elementary step CH<sub>3</sub>C(O)O* + * → CH<sub>2</sub>C(O)O* + H* on Ir(100)
functional: r2SCAN+rVV10//rev-vdW-DF2
remark: the same calculation in rev-vdW-DF2 missed its lab check
activation energy (E<sub>a</sub>) relative to the adsorbed reactant state: 0.79 eV

AlN:B,Gd (12.5 and 12.5 cat%, respectively), layered hexagonal structure with the layers fixed flat, stress-free, Al<sub>36</sub>B<sub>6</sub>Gd<sub>6</sub>N<sub>48</sub> SQS supercell, one configuration
functional: r2SCAN+rVV10
volume/cation: 21.30 Å3
ratio of lattice constants c/a: 1.278

the reaction SiH2I2* → SiH2I* + I* on Si-terminated TaSi2(10-12) precovered with 6.5 I per nm², 1.53 nm² cell
functional: r2SCAN+rVV10//rev-vdW-DF2
remark: the same calculation in rev-vdW-DF2 missed its lab check on clean surfaces' barriers; the surface itself rearranges; an adsorbed state may be short-lived; it may split as it lands; the barrier may be far too high, as the path may not begin at the reactant's lowest pose; the layer rearranges into a higher form than its reference, and a lower one may exist; the search may have missed a lower arrangement of the layer
activation energy (E<sub>a</sub>) relative to the adsorbed reactant state: 2.59 eV

Ru (space group P6<sub>3</sub>/mmc, #194), Cu_Ru–S_Ru defect pair, separated by 2.99 Å, their lattice sites by 2.65 Å, 2 host atoms adjacent to both, 96-site supercell
functional: DFT-r2SCAN
relaxation volume change ΔV<sub>rel</sub> on pairing: 0.0 Å3
maximum displacement d<sub>max</sub> of the host atoms: 0.06 Å
Bader charge on Cu: 0.08 e
d<sub>min</sub>(Cu-Ru): 2.64 Å
displacement of Cu from the ideal lattice site: 0.04 Å
Bader charge on S: -0.55 e

clean m-HfO<sub>2</sub>(001), etch step CF3I(g) → CF3 (on 1 O) + I (on 2 Hf), with the surface's O-Hf and Hf-O formed, and O-Hf and Hf-O parted (CF3I breaking its C-I bond), lateral cell area of 1.06 nm²
functional: r2SCAN+rVV10
remark: not checked against measurements; the surface is metastable, as it has a lower form
activation barrier relative to the adsorbed state: 1.61 eV
transition-state energy relative to the separated reactants: 0.82 eV
activation energy of the reverse reaction: 3.99 eV
maximum energy climb along the reaction path, from any state to a later one: 1.61 eV

interstitial N at the Σ5 (310)[001] symmetric tilt grain boundary in bcc Mo, one N atom per 0.31 nm² of GB area, tension normal to the GB at 0 K, lateral lattice parameters fixed, 52-site bicrystal, minimum width 5.2 Å, GB spacing 13 Å, strain relative to the length of the clean bicrystal
functional: DFT-r2SCAN
remark: not fully relaxed
maximum void radius under 15% tensile strain, atomic radii not subtracted: 3.1 Å
greatest lateral slip between neighboring atoms at 15% applied strain: 2.4 Å

Si, Pt<sub>Si</sub>-Sn<sub>Si</sub>, charge -1, spin 1/2, about C1 symmetry, nucleus: Sn with 3 Si at 2.55 to 2.56 Å and 1 Pt at 2.56 Å, part of the defect, 2.56 Å from the atom with the most spin
functional: PBEsol on HSE06 geometries
remark: not a gapped ground state in this method; sensitive to the k-mesh; the isotropic part lacks core polarization
isotropic component of the tin-119 hyperfine tensor: 25.8 MHz
anisotropic part (A∥ − a)/2 of the ¹¹⁹Sn hyperfine interaction: 0.29 MHz

a Ga vacancy near the interface of pseudomorphic Al0.25Ga0.75N on GaN(0001), 1.6 Å into the Al0.25Ga0.75N from interface 1, the Ga face, (0001), of GaN against Al0.25Ga0.75N, at a site bonded to 4 N
functional: DFT-HSE06
remark: one site in one model; this method missed its lab check
vertical CTL from q = 0 to q = -1 with respect to the GaN VBM: 1.98 eV
energy gained by relaxing the defect in charge state -1 from the geometry of charge state 0: 0.60 eV
vertical CTL from q = -1 to q = 0 with respect to the GaN VBM: 0.86 eV
energy gained by relaxing the defect in charge state 0 from the geometry of charge state -1: 0.52 eV
ΔQ = (Σ m<sub>i</sub> ΔR_i²)^½ between charge states 0 and -1: 1.9 amu^½ Å

amorphous Ga-Zn oxide (Ga:Zn = 2:1), Ga atom (bonded to 4 O; 3.11 Å from the defect) at an O vacancy (charge 0; the missing O was bonded to 2 Ga and 1 Zn; nearest metals Ga at 1.4 Å, Ga at 1.6 Å, Zn at 2.4 Å, Ga at 3.1 Å and Ga at 3.3 Å)
functional: HSE06 on r2SCAN geometries
remark: such values missed their lab check; a learned potential made the glass
⁷¹Ga quadrupole coupling C_Q (eQV_zz/h): -8.3 MHz

isolated Pt adatom on an unsupported GaS monolayer
functional: dielectric-dependent range-separated hybrid r2SCAN
remark: an unsure charge correction; such values missed their lab check
ε(−2/−1) − E<sub>v</sub>: 3.94 eV
E<sub>c</sub> − ε(−2/−1): 0.35 eV
(-1/-2) charge transition level relative to the vacuum level: -3.39 eV

corundum (Al<sub>2</sub>O<sub>3</sub>), Mn<sub>Al</sub> defect, charge 0, spin 2, about C1 symmetry, nucleus: Mn with 6 O at 1.88 to 2.08 Å, part of the defect and with the most spin
functional: DD-PBE0 on HSE06 geometries
Voronoi atomic spin population ρ: 3.750 electrons

HfZrO4 (space group Pc), S on O's site, polar orthorhombic phase, Hf and Zr in alternate (001) planes, charge -1, spin 1/2, on the O site with 1 Hf and 2 Zr at a mean 2.11 Å, about C1 symmetry, nucleus: Zr with 7 O at 2.01 to 2.34 Å, 3.83 Å from the atom with the most spin
functional: PBEsol on HSE06 geometries
remark: not checked against measurements
⁹¹Zr quadrupole coupling constant C<sub>Q</sub>: 31.8 MHz

anatase TiO<sub>2</sub>/HfO<sub>2</sub> (001) superlattice, 2/1 cation-layer sequence, relaxed at zero stress, symmetry C2/c, ideal anatase axes, a ≤ b, 0 K single domain, strain frozen
functional: DFT-PBEsol
remark: the same calculation in r2SCAN+rVV10 missed its lab check
relative permittivity perpendicular to the layers, evaluated between ±1 MV/cm: 21.3
field-induced out-of-plane polarization at 1 MV/cm: 1.80 μC/cm²
W<sub>st</sub> (1 MV/cm, E ⊥ layers): 0.90 J/cm³

Na_1 on monolayer MoSe<sub>2</sub>
functional: HSE06+D3(BJ)//r2SCAN+rVV10
remark: the same calculation in r2SCAN+rVV10 missed its lab check on metal adatoms
adatom adsorption energy E<sub>ads</sub> (gas-phase atom as zero, negative if bound): -1.311 eV

clean Rh(111) surface, Ti atom (in I3Ti; bonded to 3 I, and to 4 Rh of the surface) of reacted TiI4 (split into I3Ti (on Rh) and I (on Rh)), at a coverage of 1.01/nm²
functional: PBEsol ΔSCF on r2SCAN+rVV10 geometries
remark: not checked against measurements; other products may be lower; less sure for a transition metal in a compound
core-level Ti 2p3/2 binding-energy shift (relative to Ti bonded to 4 I in gaseous titanium tetraiodide, after adding the adsorbate-free surface's work function): -3.17 eV

monoclinic ZrO<sub>2</sub>, Mg<sub>Zr</sub>-Si<sub>Zr</sub>, charge -2, C1 symmetry, local vibrational mode: the 2nd highest of 3, mainly a stretch of O-Si
functional: DFT-r2SCAN
remark: its lab check passed, but had no case like this; the structure may be metastable in r2SCAN
harmonic vibrational frequency shift on substituting ³⁰Si for the defect's ²⁸Si: -7.6 cm-1
¹⁶O → ¹⁸O isotope shift of the harmonic frequency for an O atom 1.64 Å from the defect Si atom: -31.1 cm-1